Calculated properties

rev-vdW-DF2 run on Si0.5Ge0.5(100) surface with OH on the dimer Si and H on the dimer Ge, in a zigzag pattern along each row, band of the bend of OH bonded to Si (mixed with the Si-O stretch of OH bonded to Si; motion of the slab's own bonds; one mode per cell) at the reacting site after the step O-H* + Hf(NMe2)4 → O-Hf(NMe2)3* + HNMe2, 1.2 nm² surface cell (remark: one random arrangement of the alloy; the product may have lower forms) finished: harmonic normal-mode frequency = 859 cm-1
rev-vdW-DF2 run on clean Si0.25Ge0.75(001)-2×1, band of the rock of SiH2 bonded to C and Si (mixed with the motion of the slab's own bonds; one mode per cell) at the reacting site after the step SiH3CH3(g) → SiH2CH3* + H* (at the two atoms of one dimer (bare Si and bare Si)), 2.5 nm² cell (remark: the product may have lower forms) finished: harmonic normal-mode frequency = 432 cm-1
RPBE at r2SCAN's lattice run on wurtzite ZnO (P63mc), Na on Zn's site next to interstitial Li, charge 0, Cs symmetry, local vibrational mode: the highest of 2 (remark: its lab check passed, but had no case like this; the structure may be metastable in r2SCAN) finished: mode frequency (harmonic) = 650 cm-1
r2SCAN+rVV10 run on Q³ α-cristobalite SiO2(101) surface (4.9 SiOH nm⁻²), band of the bend of OH bonded to Si and Zr (one mode per cell) at the reacting site after the step Zr-O-H* + HfCl4 → Zr-O-HfCl3* + HCl (earlier: ZrCl4 binds at O-H and loses Cl as HCl, then H2O replaces the grafted group's Cl with OH, releasing HCl (three times)), 1.6 nm² surface cell (remark: such values missed their lab check in r2SCAN+rVV10; the product may have lower forms) finished: harmonic normal-mode frequency = 1099 cm-1
r2SCAN+rVV10 run on bare Ir(111), gain peak (mostly the antisymmetric deformation of CH3 bonded to N; the higher in wavenumber of 2 such) in the infrared difference spectrum (after less before, reacting groups only, field normal to the surface, 20 cm-1 line width) of the step Hf(NMe2)4 → Hf(NMe2)3* + NMe2*, 1.0 nm² cell (remark: such values missed their lab check in r2SCAN+rVV10; the product may have lower forms) finished: harmonic normal-mode frequency = 1484 cm-1
r2SCAN+rVV10 run on bare W(110), band of the C-H stretch of CH bonded to two C and two W (mixed with the C-H stretch of CH bonded to two C and W; one mode per cell) at the reacting site after the step aniline → NHPh* + H* (aniline dissociates at a bond to H), 1.1 nm² cell (remark: such values missed their lab check in r2SCAN+rVV10; the product may have lower forms) finished: harmonic normal-mode frequency = 3043 cm-1, Morse-corrected vibrational frequency = 2908 cm-1, harmonic vibrational frequency upon H-to-D isotopic substitution = 2240 cm-1
rev-vdW-DF2 run on Si(111), with one H on each top Si atom, band of the N-C stretch of CH2 bonded to C and N (mixed with the N-C stretch of CH3 bonded to N; 3 modes per cell) at the reacting site after the step Si-H* + Hf(NEtMe)4 → Si-Hf(NEtMe)3* + HNEtMe, 1.2 nm² cell (remark: the product may have lower forms) finished: harmonic band position averaged over modes with intensities as weights = 1146 cm-1
RPBE at r2SCAN's lattice run on rutile GeO2 (P42/mnm, No. 136), pair made of As on the Ge site and N on the O site (As_Ge–N_O), charge 0, Cs symmetry, local vibrational mode: the only one (remark: its lab check passed, but had no case like this) finished: mode frequency (harmonic) = 968 cm-1
r2SCAN+rVV10 run on amorphous InGaZnO4 with 6.9 OH per nm², band of the antisymmetric Zr-O stretch of OH bonded to In and Zr (mixed with the bend of OH bonded to In and Zr; one mode per cell) at the reacting site after the step O-ZrCl3* + H2O → O-ZrCl2(OH)* + HCl (earlier: ZrCl4 binds at O-H and loses Cl as HCl), 1.2 nm² cell (remark: such values missed their lab check in r2SCAN+rVV10; one small patch, and a learned potential made the glass; other bonds also changed, which the equation doesn't show; the product may have lower forms) finished: harmonic normal-mode frequency = 449 cm-1
HSE06 at r2SCAN's lattice run on zinc-blende InP (F-43m), P on In's site next to P on In's site, charge 0, C1 symmetry, local vibrational mode: the highest of 15 found about its light atoms (remark: further local modes may be missing) finished: harmonic wavenumber for a supercell of 64 lattice sites with single-k-point sampling = 451 cm-1
rev-vdW-DF2 run on clean Mo(110) surface, band of the bend of CH bonded to two C and two Mo (mixed with the skeletal bend at CH bonded to two C and two Mo; the 7th highest in wavenumber of 7 such; 3 modes per cell) at the reacting site after the step RuCp2 → Ru(C5H5)* + C5H5*, 1.1 nm² surface cell (remark: such values missed their lab check in r2SCAN+rVV10; the product may have lower forms) finished: harmonic band position averaged over modes with intensities as weights = 732 cm-1
r2SCAN+rVV10 run on bare GaN(10-10) surface with no adsorbates, gain peak (mostly the Mo-O stretch of O bonded to Mo) in the infrared difference spectrum (after less before, reacting groups only, field normal to the surface, 20 cm-1 line width) of the step MoO2Cl2 → MoO2Cl* + Cl*, 1.0 nm² surface cell (remark: the product may have lower forms) finished: harmonic normal-mode frequency = 1037 cm-1
DFT-r2SCAN run on beta-Si3N4 (P63/m, No. 176), pair made of Mg on the Si site and Ti on the Si site (Mg_Si–Ti_Si), charge -1, C1 symmetry, local vibrational mode: the 4th highest of 4, mostly of atoms other than the defect's Mg, in a phonon gap (remark: its lab check passed, but had no case like this; may lie within the host's longitudinal optical band) finished: mode frequency (harmonic) = 754 cm-1
DFT-PBEsol run on TiN(111) with a full layer of NH in place of the next N layer, band of the antisymmetric Ti-N stretch of N bonded to Mo and three Ti (mixed with the antisymmetric Ti-N stretch of NH bonded to three Ti; Mo-Cl stretch of Cl bonded to Mo; one mode per cell) at the reacting site after the step N-H* + MoO2Cl2 → N-MoO2Cl* + HCl, 0.9 nm² surface cell (remark: such values missed their lab check in r2SCAN+rVV10; an idealized termination; the product may have lower forms; less sure, as it couples to atoms that were held) finished: harmonic normal-mode frequency = 400 cm-1
PBEsol at r2SCAN's lattice run on hexagonal La2O3, pair made of Al on the La site and a La vacancy defect (Al_La–Vac_La), charge -3, C1 but nearly Cs symmetry, local vibrational mode: the highest of 4 (remark: its lab check passed, but had no case like this) finished: mode frequency (harmonic) = 669 cm-1
rev-vdW-DF2 run on Ru(0001)-(2×2)-O (hcp hollow, 1/4 ML), band of the rock of CH3 bonded to Al and Ru (the higher in wavenumber of 2 such; one mode per cell) at the reacting site after the step AlMe3 → AlMe2* + Me*, 1.0 nm² surface cell (remark: such values missed their lab check in r2SCAN+rVV10; the product may have lower forms) finished: harmonic normal-mode frequency = 599 cm-1